Simulation summary

According to one-shot HSE06 on r2SCAN+rVV10 orbitals and geometries, a free-standing (112) slab of tetragonal (P42/nmc) HfO₂ with 10 cation layers (clean slab, indexed to a 3.6 × 3.6 × 5.2 Å bulk cell) (remark: not checked against measurements; the film left that phase as it relaxed, and what it became depends on the search; the k-mesh can miss a band edge) has a mean ionization potential (IP) of the top and bottom surfaces of 6.61 eV, a χ (mean of both faces) of 1.38 eV and a calculated Eg (counting any surface states) of 5.23 eV. According to scalar-relativistic PBE0, an isolated pair of neutral As and Bi atoms (lowest electronic state found, head-on collision, by centre-of-mass energy) (remark: not checked against measurements) has an internuclear separation at closest approach for E = 300 eV of 0.950 angstrom, an internuclear separation at closest approach for E = 1000 eV of 0.704 angstrom and an internuclear separation at closest approach for E = 3000 eV of 0.514 angstrom. According to PBEsol on rescaled r2SCAN geometries, the H–vacancy complex in cubic Ag (space group No. 225) (hydrogen with 5 Ag in its first coordination shell) has a binding energy Eb between the vacancy and the H interstitial (zero-point vibrations omitted, positive if binding is favourable) of 0.16 eV and an energy released when the vacancy captures an interstitial H atom (positive if exothermic, with r²SCAN zero-point correction) of 0.15 eV. At the r2SCAN+rVV10 with PBEsol's Born charges and ε∞ level, the 8-formula-unit perovskite BaTiO₃ cell containing 2 Nb in place of Ti and 1 vacant Ba site (lowest-energy configuration found, relaxed at zero stress, space group Cm, pseudocubic axes a ≤ b ≤ c, single domain, clamped, 0 K) (remark: this method missed its lab check; the cell is polar, so this may be a frozen ferroelectric's response) shows a minimum eigenvalue of the total (electronic + ionic) dielectric tensor of 50.1, a middle eigenvalue of ε_static of 55.7 and an ε_static (largest eigenvalue) of 141. According to r2SCAN, a free-standing 1.05 nm thick (110) film of RuAl (space group Pm-3m) (5 atomic layers, with 7.9 N atoms/nm² adsorbed in an ordered layer on the top face, 300 K, current along [001]) (remark: not checked against measurements; magnetic here, unlike the bulk, perhaps spuriously; functionals differ widely on its moments) has a ballistic conductance per unit width at E − EF = -0.2 eV of 12.4 G₀/nm, a ballistic conductance per unit width at E − EF = -0.1 eV of 12.9 G₀/nm, a ballistic conductance per unit width at E − EF = +0.1 eV of 11.1 G₀/nm and a ballistic conductance per unit width at E − EF = +0.2 eV of 9.47 G₀/nm. At the LDA level, tetragonal (P42/nmc) Hf0.5Zr0.5O2 with Ca on 3.12% of the cation sites and compensating vacancies on 1.56% of the O sites (clamped to the polar phase's (001) plane at -1% biaxial strain, in its own lowest orientation, one quasi-random Zr16Hf15CaO63 cell) (remark: not checked against measurements) shows an average high-frequency dielectric constant ε∞ of 5.34. At the rev-vdW-DF2 level, Ni(cyclo[CCHCHCHCH])Cp adsorbed on Ni(111) (remark: this method missed its lab check) shows a formation energy (reference species: Ni(s), CH₄(g), H₂(g)) of 9.84 eV. At the HISS level, the point defect Se_N in beta-Si₃N₄ (at the N site with 3 Si neighbors (average distance 1.73 Å), spin moment 0 μB in the +1 charge state and 1 μB in the 0 charge state, with the +1 charge state in a metastable structure) (remark: one charge is never the lowest (negative U); one vibration describes it poorly; such barriers missed their lab check, and real ones can be far lower) shows a classical hole trapping barrier from configuration-coordinate potential energy curves, defect charge 0 before capture of 0.93 eV.